According to optPBE-vdW, a neutral Al interstitial in YGa6AlN8 [P-42m] (32-atom cell) has a net spin moment of the cell of 1 μB and a largest spin moment on one atom of 0.165 μB.
According to HSE06, CaPdAuGa₂ [No. 129] has a density of states within about 0.2 eV of the Fermi level of 0.372 states/eV per atom.
According to BEEF-vdW, Y₂PtCu₄Ga₃ [No. 115] has a density of states within about 0.4 eV of the Fermi level of 0.545 states/eV per atom.
According to optPBE-vdW, Zn₂GeSe₄ [No. 122] (remark: doubtful: it includes the strain energy of another functional's geometry) has a formation energy of -0.39 eV per atom.
At the N12 level, substitutional P on the Te site (P_Te) in Cu₂ZnSnSe₃Te [No. 8] (1/4 substitution) shows a density of states within about 0.4 eV of the Fermi level of 0.290 states/eV per atom.
According to HSE06, a neutral S antisite on the Ag site (S_Ag) in BaLaAgS₃ [No. 11] (periodic cell with 24 atoms) has a calculated widest gap near the Fermi level of 1.315 eV, a calculated gap between filled and empty levels of 0.725 eV, a net spin moment of the cell of 1 μB and a largest spin moment on one atom of 0.269 μB.
At the r2SCAN+D3(BJ) level, AlNbO₄ [No. 109] shows a volume of 10.2 Å³ per atom.
At the HSE06 level, Rb3NbSe2Te2 [Fmm2] shows a bulk modulus of 12 GPa.
According to PET-OMat-S (machine-learned potential), a neutral Zn antisite on the N site (Zn_N) in Sc₃ZnN [No. 74] (30-atom supercell, referenced to the pure elements) has a formation energy of 7.55 eV.
At the PBEsol level, a neutral native Ag interstitial (Agᵢ) in CsRbAgSb [No. 11] (periodic cell with 32 atoms) shows a largest shift of a host atom of 0.607 Å.
At the PBEsol level, L21 MnCo₂Al shows a density of states within about 0.2 eV of the Fermi level of 0.521 states/eV per atom, a mean Fermi velocity of 1.531 10⁵ m/s and a largest spin moment on one atom of 2.589 μB.
According to SevenNet-0 (machine-learned potential), a neutral Te vacancy (V_Te) (site 6 of 8) in a sheet of Zr₂TiPdTe₈ (36-atom supercell, referenced to the pure elements) has a formation energy of 1.62 eV.
At the PBEsol level, CdSnTe₂ [No. 123] shows an elastic Debye temperature of 192.7 K.
At the optPBE-vdW level, a thin film exposing the (010) face of Au₅Cu (~8 Å slab cut parallel to {11-20} of the hexagonal parent structure, with Ag occupying the outermost Au sites) shows a work function of 4.53 eV.
At the AM05 level, a neutral Sb vacancy (V_Sb) (next to 1 Al and 3 In) in In₄Al₄As₅Sb₃ [No. 8] (32-atom supercell, referenced to the pure elements) (remark: doubtful: it includes the strain energy of another functional's geometry) shows a formation energy of 1.98 eV.
At the HSE06@PBE level, the (010) facet of In₂O₃ [No. 60] (5.5 Å thick) shows a calculated smallest direct gap of 1.972 eV. Measurements on bulk In2O3 (cubic, Ia-3) find a band gap of 2.8 eV (direct).